bare, unpassivated (001) surface of the C54 polymorph of TiSi2, surface Ti atom (bonded to 8 Si, and to Cl of the adsorbate; 0.1 Å above the adsorbate-free surface's top heavy atom) beside reacted Si2Cl6 (split into Cl2Si2 (on Si and Ti), 3 × Cl (on Ti) and Cl (on Si and Ti)), coverage 0.64 per nm² by PBEsol ΔSCF on r2SCAN+rVV10 geometries (remark: its lab check passed, but had no case like this; the thin slab distorts; the surface is metastable, as it has a lower form; its calibration, in a metal, may not carry over; other products may be lower) -> core-level Ti 2p3/2 binding energy (from the Fermi level, calibrated to one measured line) 454.13 eV
bare TiN(111), ending in Ti, surface Ti atom (bonded to 6 N; 2.3 Å below the surface's top heavy atom; one of 12 alike) by PBEsol ΔSCF on r2SCAN+rVV10 geometries (remark: its lab check passed, but had no case like this; its calibration, in a metal, may not carry over) -> core-level Ti 2p3/2 binding energy (from the Fermi level, calibrated to one measured line) 454.69 eV
pristine anatase TiO2(101), surface Ti atom (bonded to 6 O, and to F of the adsorbate; 1.5 Å below the adsorbate-free surface's top heavy atom) beside reacted F2 (split into 2 × F (on Ti)), coverage 0.86 per nm² by PBEsol ΔSCF on r2SCAN+rVV10 geometries (remark: its lab check passed, but had no case like this; its calibration, in a metal, may not carry over; other products may be lower; less sure for a transition metal in a compound) -> core-level Ti 2p3/2 binding energy (from the vacuum level of the adsorbate-free surface, calibrated to one measured line) 463.25 eV
m-HfO2(010) with TiN(001) top and bottom electrodes and 3.7 additional O atoms per nm², added Ti atom (bonded to 6 O at 1.77 to 2.65 Å; 3.2 Å into the monoclinic HfO2(010) from the electrode's outer plane) at Ti on Hf's site (3.2 Å into the monoclinic HfO2(010) from the electrode's outer plane) in a stack by PBEsol ΔSCF on r2SCAN geometries (remark: atoms' shifts narrowly missed their lab check; one small model of the interface; a final state screened by an electron from the metal, up to 1 eV under the poorly screened one) -> core-level Ti 2p3/2 binding energy (from the Fermi level, calibrated to one measured line) 457.01 eV, core-level Ti 2p binding-energy shift (relative to the mean line inside the electrode without the defect) 1.58 eV, initial-state part of the Ti 2p shift (relative to the mean line inside the electrode without the defect) 1.47 eV, final-state (screening) part of the Ti 2p shift (relative to the mean line inside the electrode without the defect) 0.11 eV
m-ZrO2(010) with TiN(001) top and bottom electrodes and 5.5 additional O atoms per nm², Ti atom (bonded to 2 O at 1.95 to 2.23 Å and 4 N at 1.97 to 2.19 Å; 3.1 Å from the defect's centre; in the electrode's outer plane) at Al on N's site (2.0 Å into the monoclinic ZrO2(010) from the electrode's outer plane) in a stack by LAK ΔSCF on r2SCAN geometries (remark: atoms' shifts narrowly missed their lab check; one small model of the interface; includes a wider rearrangement of the stack; atoms move off their sites) -> core-level Ti 2p3/2 binding energy (from the Fermi level, calibrated to one measured line) 455.34 eV, core-level Ti 2p binding-energy shift (relative to the mean line inside the electrode without the defect) 0.43 eV
monoclinic HfO2(001) between Ti3AlC(001) electrodes, Ti atom (bonded to 1 O at 2.32 Å, 3 Al at 2.73 to 3.07 Å and 4 Ti at 2.89 to 3.00 Å; 2.3 Å from the defect's centre; 0.3 Å outside the electrode's outer plane) at a C vacancy (2.0 Å into the electrode from the electrode's outer plane) in a stack by PBEsol ΔSCF on r2SCAN geometries (remark: atoms' shifts narrowly missed their lab check; one small model of the interface; the stack's own moments are left out) -> core-level Ti 2p3/2 binding energy (from the Fermi level, calibrated to one measured line) 454.82 eV, core-level Ti 2p binding-energy shift (relative to the mean line inside the electrode without the defect) 0.23 eV, initial-state part of the Ti 2p shift (relative to the mean line inside the electrode without the defect) 0.56 eV, final-state (screening) part of the Ti 2p shift (relative to the mean line inside the electrode without the defect) -0.33 eV
bare Cu(111) surface, Ti atom (in C6H18N3Ti; bonded to 3 N, and to 3 Cu of the surface) of the adsorbed product of the step Ti(NMe2)4 → Ti(NMe2)3* + NMe2*, coverage 1.14 per nm² by r2SCAN ΔSCF on r2SCAN+rVV10 geometries (remark: its lab check passed, but had no case like this; its calibration, in a metal, may not carry over; the product may have lower forms; less sure for a transition metal in a compound) -> core-level Ti 2p3/2 binding energy (from the Fermi level, calibrated to one measured line) 455.29 eV